Simulation summary

Task: estimate the WC result for monoclinic zirconium(IV) oxide in P21/c (under biaxial strain of -2.25% in the (010) plane).
Answer: mean electron mass 1.20 m_e

Task: estimate the rVV10 result for MoWTe4 in Pmmn (remark: doubtful: the k-points may have missed a band edge, or a crossing of bands).
Answer: mean electron mass 0.53 m_e